DFT results

| crystal | theory | remark | energy of a surface-bond-breaking form relative to the ground-state intact form [eV] |
|---|---|---|---|
| Ta_3 on clean GaN(10-10) | r²SCAN+rVV10 | this method missed its lab check; reactions weren't searched for, so a lower one may exist | -1.76 |
| Cu 2-atom cluster on dimerized Ge(100)-(2×1) carrying a single H on every dimer atom | r²SCAN+rVV10 | this method missed its lab check; reactions weren't searched for, so a lower one may exist | -1.06 |
| Ni cluster with 6 atoms on θ-TaN(0001), the next N sites being fully occupied by NH | DFT-PBEsol | an idealized termination; the same calculation in r2SCAN+rVV10 missed its lab check; reactions weren't searched for, so a lower one may exist | -1.81 |
| Ir5 cluster on Co(0001) | RPBE | the same calculation in r2SCAN+rVV10 missed its lab check; reactions weren't searched for, so a lower one may exist | -0.37 |
| Pt_3/(2×2)-O/Ru(0001) (θ_O = 0.25 ML, O at hcp sites) | r²SCAN+rVV10 | the slab's magnetism may be an artefact; this method missed its lab check; reactions weren't searched for, so a lower one may exist | 0.00 |
| a 6-atom Cu cluster on W(110), with half a layer of O in threefold hollows (2×1) | r²SCAN+rVV10 | this method missed its lab check; reactions weren't searched for, so a lower one may exist | -1.08 |
| Ru_4/1T-SnS2 (monolayer) | r²SCAN+rVV10 | this method missed its lab check; reactions weren't searched for, so a lower one may exist | -2.01 |
| a 5-atom Ag cluster on bare InP(110) | r²SCAN+rVV10 | this method missed its lab check; reactions weren't searched for, so a lower one may exist | -0.25 |
| 3-atom W cluster on clean W2N(001) in the tetragonal β-Mo2N structure type | DFT-PBEsol | the surface is metastable, as it has a lower form; the same calculation in r2SCAN+rVV10 missed its lab check; reactions weren't searched for, so a lower one may exist | -2.77 |
| W_2 on single-layer MoS2 | r²SCAN+rVV10 | this method missed its lab check; reactions weren't searched for, so a lower one may exist | -3.81 |
| a 4-atom Ti cluster on bare β-Mo2N(001) | DFT-PBEsol | the same calculation in r2SCAN+rVV10 missed its lab check; reactions weren't searched for, so a lower one may exist | -0.60 |
| a 2-atom Ti cluster on bare Si(100), with buckled dimers (p(2×2)) | r²SCAN+rVV10 | this method missed its lab check; reactions weren't searched for, so a lower one may exist | -0.78 |
| 3-atom aluminum nucleus on α-cristobalite SiO2(101) bearing 4.9 single (non-geminal) silanols per nm² | r²SCAN+rVV10 | this method missed its lab check; reactions weren't searched for, so a lower one may exist | -2.12 |
| Mo_6 on clean RuO2(110) | DFT-PBEsol | the slab's magnetism may be an artefact; the same calculation in r2SCAN+rVV10 missed its lab check; reactions weren't searched for, so a lower one may exist | -6.03 |
| a 2-atom Al cluster on monolayer 1T-PtSe2 | r²SCAN+rVV10 | this method missed its lab check; reactions weren't searched for, so a lower one may exist | -0.53 |
| 6-atom Mo cluster on bare Si0.5Ge0.5(100), with buckled dimers (p(2×2)) | r²SCAN+rVV10 | this method missed its lab check; reactions weren't searched for, so a lower one may exist | -0.67 |
| a 2-atom Ir cluster on TiN(111), with a full layer of O in the places of the next N | r²SCAN+rVV10 | an idealized termination; this method missed its lab check; reactions weren't searched for, so a lower one may exist | -1.37 |
| 2-atom In cluster on bare NiSi(010), in the setting Pnma, whose b is the shortest axis | r²SCAN+rVV10 | the thin slab distorts; the surface is metastable, as it has a lower form; this method missed its lab check; reactions weren't searched for, so a lower one may exist | 0.00 |
| W4 cluster on Al(111) | r²SCAN+rVV10 | this method missed its lab check; reactions weren't searched for, so a lower one may exist | -4.39 |
| Ni_2 on single-layer MoSe2 | r²SCAN+rVV10 | this method missed its lab check; reactions weren't searched for, so a lower one may exist | -0.15 |
| Mo5 cluster on Pt(111) | r²SCAN+rVV10 | this method missed its lab check; reactions weren't searched for, so a lower one may exist | -1.00 |
| a 4-atom W cluster on bare α-MoO3(010) | r²SCAN+rVV10 | this method missed its lab check; reactions weren't searched for, so a lower one may exist | -0.47 |
| a 2-atom W cluster on monolayer 1T-HfS2 | r²SCAN+rVV10 | this method missed its lab check; reactions weren't searched for, so a lower one may exist | -1.28 |
| Ta3 cluster on Cu(111) | r²SCAN+rVV10 | this method missed its lab check; reactions weren't searched for, so a lower one may exist | -0.81 |